First-principles data

SevenNet-l3i5 (machine-learned potential) predicts that FeRuPd2 [P3m1] has a bulk elastic modulus of 167 GPa.
r2SCAN gives MnFePtNi5 [Amm2] (on the lattice of MnFeCoNi5) a bulk elastic modulus of 271 GPa.
SevenNet-l3i5 (machine-learned potential) predicts that Ag2CuTiSe4 [I-4] has a bulk elastic modulus of 52 GPa.
SevenNet-0 (machine-learned potential) predicts that Na2SO3 [P21/c] has a bulk elastic modulus of 31 GPa.
MACE-MPA-0 (machine-learned potential) predicts that NpCo2Si2 [I4/mmm] (remark: not the ground state) has a bulk elastic modulus of 112 GPa.
PET-MAD-S 1.6 (machine-learned potential) predicts that ordered Sn0.25Ge0.125Si0.625 [P1] has a bulk elastic modulus of 70 GPa.
PBEsol gives Fe7Sn [I4/mmm] a bulk elastic modulus of 179 GPa.
PET-OMat-S (machine-learned potential) predicts that BaPdPb3 [I4mm] has a bulk elastic modulus of 43 GPa.
PET-OMat-S (machine-learned potential) predicts that Ir8Ni3 [C2/m] has a bulk elastic modulus of 300 GPa.
HSE06 gives CaAg6Ga2 [P4/mmm] a bulk elastic modulus of 72 GPa.
SevenNet-0 (machine-learned potential) predicts that Mg2HfSbO6 [R3] has a bulk elastic modulus of 139 GPa.
MACE-MPA-0 (machine-learned potential) gives Sc4BiS3 [I4/mmm] a bulk elastic modulus of 78 GPa.
PET-MAD-S 1.6 (machine-learned potential) predicts that Au2ZnSiS4 [Pc] has a bulk elastic modulus of 34 GPa.
PBEsol gives AgAlO2 [R-3m] (cell parameters taken from AgGaO2) a bulk elastic modulus of 116 GPa.
PBEsol predicts that NaAlS2 [P-3m1] has a bulk elastic modulus of 63 GPa.
PBEsol predicts that Hf6C [P-31m] has a bulk elastic modulus of 125 GPa.